Simulation summary

Calculations on tetragonal NbRu with r2SCAN meta-GGA yield a Nb 4d partial density of states at the Fermi level per eV per Nb atom of 1.18 and a Ru 4d partial density of states at the Fermi level per eV per Ru atom of 0.87.
Calculations on intermetallic La₃TaPd₁₂ [P4/mmm] with r2SCAN meta-GGA yield a La 5d partial density of states at the Fermi level per eV per La atom of 0.17, a La 4f partial density of states at the Fermi level per eV per La atom of 0.021, a Ta 5d partial density of states at the Fermi level per eV per Ta atom of 0.44 and a Pd 4d partial density of states at the Fermi level per eV per Pd atom of 0.035.
Calculations on Pt9Cu2Ag [P4/mmm] with r2SCAN meta-GGA yield a Pt 5d partial density of states at the Fermi level per eV per Pt atom of 0.80, a Cu 3d partial density of states at the Fermi level per eV per Cu atom of 0.27 and an Ag 4d partial density of states at the Fermi level per eV per Ag atom of 0.12.
Calculations on Ru2TiAl [P4/mmm] with r2SCAN meta-GGA yield a Ru 4d partial density of states at the Fermi level per eV per Ru atom of 0.67, a Ti 3d partial density of states at the Fermi level per eV per Ti atom of 0.46 and an Al 3p partial density of states at the Fermi level per eV per Al atom of 0.35.
Calculations on intermetallic U₂Co₃Al [P6₃/mmc] with r2SCAN meta-GGA yield a U 6d partial density of states at the Fermi level per eV per U atom of 0.32, a U 5f partial density of states at the Fermi level per eV per U atom of 1.43, a Co 3d partial density of states at the Fermi level per eV per Co atom of 0.67 and an Al 3p partial density of states at the Fermi level per eV per Al atom of 0.24.
With r2SCAN meta-GGA, we obtain for intermetallic MgHfCu₂ [Fm3̄m] a Hf 5d partial density of states at the Fermi level per eV per Hf atom of 0.93 and a Cu 3d partial density of states at the Fermi level per eV per Cu atom of 0.11.
With r2SCAN meta-GGA, we obtain for intermetallic MgAg₈Au₂ [C2/m] an Ag 4d partial density of states at the Fermi level per eV per Ag atom of 0.039 and an Au 5d partial density of states at the Fermi level per eV per Au atom of 0.068.
Calculations on intermetallic HfTa₂Ru₃ [P4/mmm] with r2SCAN meta-GGA yield a Hf 5d partial density of states at the Fermi level per eV per Hf atom of 0.37, a Ta 5d partial density of states at the Fermi level per eV per Ta atom of 0.97 and a Ru 4d partial density of states at the Fermi level per eV per Ru atom of 0.71.
Calculations on intermetallic FeNi₂ [C2/m] with r2SCAN meta-GGA yield a Fe 3d partial density of states at the Fermi level per eV per Fe atom of 0.59 and a Ni 3d partial density of states at the Fermi level per eV per Ni atom of 0.69.
Calculations on intermetallic Ca₃Tl₅ [Cmcm] with r2SCAN meta-GGA yield a Ca 3d partial density of states at the Fermi level per eV per Ca atom of 0.30, a Tl 6s partial density of states at the Fermi level per eV per Tl atom of 0.055 and a Tl 6p partial density of states at the Fermi level per eV per Tl atom of 0.37.
Calculations on Sr2Ir3Al9 [Cmcm] with r2SCAN meta-GGA yield a Sr 4d partial density of states at the Fermi level per eV per Sr atom of 0.36, an Ir 5d partial density of states at the Fermi level per eV per Ir atom of 0.25 and an Al 3p partial density of states at the Fermi level per eV per Al atom of 0.22.
Calculations on intermetallic Sc₂AgAl₉ [P4/mmm] with r2SCAN meta-GGA yield a Sc 3d partial density of states at the Fermi level per eV per Sc atom of 0.44, an Ag 4d partial density of states at the Fermi level per eV per Ag atom of 0.10 and an Al 3p partial density of states at the Fermi level per eV per Al atom of 0.20.
With r2SCAN meta-GGA, we obtain for intermetallic FePd₆Pt₃ [P2₁/m] a Fe 3d partial density of states at the Fermi level per eV per Fe atom of 0.48, a Pd 4d partial density of states at the Fermi level per eV per Pd atom of 0.84 and a Pt 5d partial density of states at the Fermi level per eV per Pt atom of 1.26.
Calculations on intermetallic Sc₂PdZn [P4/mmm] with r2SCAN meta-GGA yield a Sc 3d partial density of states at the Fermi level per eV per Sc atom of 0.77, a Pd 4d partial density of states at the Fermi level per eV per Pd atom of 0.16 and a Zn 3d partial density of states at the Fermi level per eV per Zn atom of 0.015.
With r2SCAN meta-GGA, we obtain for Zr3TiC2Se2 [P3m1] a Zr 4d partial density of states at the Fermi level per eV per Zr atom of 0.28, a Ti 3d partial density of states at the Fermi level per eV per Ti atom of 0.59, a C 2p partial density of states at the Fermi level per eV per C atom of 0.026 and a Se 4p partial density of states at the Fermi level per eV per Se atom of 0.024.
With r²SCAN+rVV10, we obtain for Y3AuSe2 [Immm] an Y 4d partial density of states at the Fermi level per eV per Y atom of 1.10, an Au 5d partial density of states at the Fermi level per eV per Au atom of 0.11 and a Se 4p partial density of states at the Fermi level per eV per Se atom of 0.095.
Calculations on the yttrium magnesium copper germanide YMgCu₂Ge₂ [P3̄m1] with r2SCAN meta-GGA yield an Y 4d partial density of states at the Fermi level per eV per Y atom of 0.56, a Cu 3d partial density of states at the Fermi level per eV per Cu atom of 0.13, a Ge 4s partial density of states at the Fermi level per eV per Ge atom of 0.016 and a Ge 4p partial density of states at the Fermi level per eV per Ge atom of 0.47.
Calculations on the scandium platinum sulfide Sc₆Pt₂S [P2₁/c] with r2SCAN meta-GGA yield a Sc 3d partial density of states at the Fermi level per eV per Sc atom of 0.97, a Pt 5d partial density of states at the Fermi level per eV per Pt atom of 0.14 and a S 3p partial density of states at the Fermi level per eV per S atom of 0.042.
Calculations on intermetallic MoNi₂Pd [Pmmm] with r2SCAN meta-GGA yield a Mo 4d partial density of states at the Fermi level per eV per Mo atom of 1.29, a Ni 3d partial density of states at the Fermi level per eV per Ni atom of 0.72 and a Pd 4d partial density of states at the Fermi level per eV per Pd atom of 0.34.
With r²SCAN+rVV10, we obtain for the indium tin telluride InSn₄Te₅ [Immm] an In 5s partial density of states at the Fermi level per eV per In atom of 0.53, an In 5p partial density of states at the Fermi level per eV per In atom of 0.11, a Sn 5s partial density of states at the Fermi level per eV per Sn atom of 0.046, a Sn 5p partial density of states at the Fermi level per eV per Sn atom of 0.13, a Te 5s partial density of states at the Fermi level per eV per Te atom of 0.018 and a Te 5p partial density of states at the Fermi level per eV per Te atom of 0.20.
Calculations on the titanium niobium sulfide TiNb₂S₆ [C2/m] with r²SCAN+rVV10 yield a Ti 3d partial density of states at the Fermi level per eV per Ti atom of 0.61, a Nb 4d partial density of states at the Fermi level per eV per Nb atom of 1.22 and a S 3p partial density of states at the Fermi level per eV per S atom of 0.20.
Calculations on Sc2Pd4GaSn [R-3m] with r2SCAN meta-GGA yield a Sc 3d partial density of states at the Fermi level per eV per Sc atom of 0.59, a Pd 4d partial density of states at the Fermi level per eV per Pd atom of 0.25, a Ga 4s partial density of states at the Fermi level per eV per Ga atom of 0.044, a Ga 4p partial density of states at the Fermi level per eV per Ga atom of 0.66, a Sn 5s partial density of states at the Fermi level per eV per Sn atom of 0.053 and a Sn 5p partial density of states at the Fermi level per eV per Sn atom of 0.38.
With r2SCAN meta-GGA, we obtain for intermetallic Ba₂CuAu₆Ga [R3̄m] a Ba 5d partial density of states at the Fermi level per eV per Ba atom of 0.52, a Cu 3d partial density of states at the Fermi level per eV per Cu atom of 0.12, an Au 5d partial density of states at the Fermi level per eV per Au atom of 0.063, a Ga 4s partial density of states at the Fermi level per eV per Ga atom of 0.12 and a Ga 4p partial density of states at the Fermi level per eV per Ga atom of 0.34.
Calculations on the calcium platinum oxide Ca₃PtO₆ [R3̄] with r2SCAN meta-GGA yield a Ca 3d partial density of states at the Fermi level per eV per Ca atom of 0.088, a Pt 5d partial density of states at the Fermi level per eV per Pt atom of 1.93 and an O 2p partial density of states at the Fermi level per eV per O atom of 0.53.